Computed values

When Hf₁₁N₂₄Sc₁₂W(01-12) surface (P-3m1, no. 164) is calculated with RPBE, the DFT-RPBE adsorption energy E_ads of H is -0.56 eV, the DFT-RPBE adsorption energy E_ads of N is -0.93 eV and the ΔE_H* − ΔE_N* (RPBE) is 0.36 eV.

We ran r2SCAN+rVV10 on KTe₂Y (R-3m, no. 166) and found that its mean atomic volume is 35.0 Å³/atom.

When Pb8BiNb5Se19 (Amm2) (no spin) is calculated with r2SCAN+rVV10, the mean atomic volume is 25.4 Å³/atom.

When Ge₂K₂O₇Si(0 0 1) surface (P-42₁m, no. 113) is calculated with r2SCAN+rVV10, the surface energy γ is 0.59 J m-2.

When NdAlO3 (I4/mcm) is calculated with HSE06 (remark: 4f levels left out), the calculated smallest direct gap is 4.76 eV and the calculated fundamental gap including spin–orbit effects is 4.70 eV.

We ran r2SCAN+rVV10 on Bi₄InMg₅(01-14) surface (P-3m1, no. 164) and found that its surface energy γ is 0.49 J m-2.

We ran r2SCAN on CeN₄Zr₂ (Pnma, no. 62) and found that its calculated smallest direct gap is 0.60 eV.

When GeIr₂SbTaZr(1 0 2) surface (P-4m2, no. 115) is calculated with r2SCAN (remark: may be polar), the surface energy γ is 2.14 J m-2.